## orthorhombic Ba<sub>8</sub>As<sub>2</sub>P<sub>3</sub> (space group Cmmm)
r2SCAN+rVV10 results
N(E<sub>F</sub>): 0.19 per eV per atom

## K2Sr(SeO4)2 (space group R-3m)
r²SCAN results
average QTAIM atomic volume of K: 18.0 Å^3
average QTAIM atomic volume of Sr: 17.5 Å^3
average QTAIM atomic volume of Se: 8.0 Å^3
average QTAIM atomic volume of O: 15.9 Å^3

## ZrNi2Zn (space group Fm-3m)
r²SCAN results
average QTAIM atomic volume of Zr: 12.8 Å^3
average QTAIM atomic volume of Ni: 14.6 Å^3
average QTAIM atomic volume of Zn: 13.2 Å^3

## tetragonal Y<sub>2</sub>ScMgO (yttrium scandium magnesium oxide) (space group P4/mmm)
r²SCAN results
worst-axis resistivity scaling figure of merit ρ<sub>0</sub> × λ: 20.1 ×10⁻¹⁶ Ω m²